## Li2SbPO2F6 [P1]
r2SCAN results
volume: 14.0 Å³ per atom